* cubic Na2MnH6 [Fm-3m, no. 225]: PBEsol ρ 1.852 g cm⁻³, mean distance to the closest neighbouring atom 1.844 Å, cell parameter a 7.266 Å, mean Na–neighbor distance (12 nearest neighbors) 2.575 Å
* rhombohedral Ca4Ag2InGa [R-3m, no. 166]: r2SCAN+SOC (remark: doubtful: it includes the strain energy of another functional's geometry) ΔH_f -0.40 eV/atom
* Ag3Al [C2/m], (100) surface, 10.0 Å film: OFR2 (remark: doubtful: it includes the strain energy of another functional's geometry) surface energy 1.14 J m-2
* monoclinic Mg4Pt2Ga3 [C2/m, no. 12]: r2SCAN ΔH_f -0.57 eV/atom